DFT results

Formula; Symmetry; System; Functional; Remark; Result
Li4Ca(BO3)2; Pnnm; calcium monovacancy (V(Ca)); r2SCAN with HSE06 band edges; further charges may be stable; "(-/2-) CTL above the VBM 2.46 eV; (-/2-) CTL below the CBM 4.22 eV"
GaAl3O6 (gallium aluminum oxide); R-3; oxygen monovacancy (V(O)), site 18f at 0.0 0.31 0.13; r2SCAN with HSE06 band edges; further charges may be stable; "(2+/+) CTL above the VBM 3.60 eV; (2+/+) CTL below the CBM 3.28 eV; (+/0) CTL above the VBM 4.05 eV; (+/0) CTL below the CBM 2.83 eV"